Calculations on fluorinated rutile GeO2(110), with 5.6 terminal F and 5.6 bridging F per nm², after replacing 5.6 O per nm² by 2 F each (1.07 nm² cell) with r2SCAN+rVV10 (remark: a rebuilt layer, which a real surface needn't reach; sensitive to the slab's thickness) yield a mean interatomic distance, prior to modification, along the Ge–O back bonds that stay intact, for surface Ge binding 1 added F of 1.904 Å and a final mean length of surviving Ge–O back bonds at surface Ge coordinated by 1 added F of 1.890 Å.